Bi2Mg2S4IBr (Cm) | DFT (PBEsol) | bulk modulus B0: 43 GPa
InAl3Ag4Mg2Sr2 (Cm) | DFT (PBEsol) | bulk modulus B0: 55 GPa
Mg2Cu2Al (Immm) | MACE-MPA-0 (machine-learned potential) | bulk modulus B0: 69 GPa
Sn3CoY2 (Cm) | PET-OMat-S (machine-learned potential) | bulk modulus B0: 71 GPa
Mn5As (Cmmm) | DFT (PBEsol) (remark: doubtful) | bulk modulus B0: 208 GPa
VH (Cccm) | r2SCAN meta-GGA | bulk modulus B0: 195 GPa
Ni3CoTa2 (R-3m) | SevenNet-l3i5 (machine-learned potential) | bulk modulus B0: 238 GPa
BaCaZnBi2 (Cmc21) | DFT (PBEsol) | bulk modulus B0: 35 GPa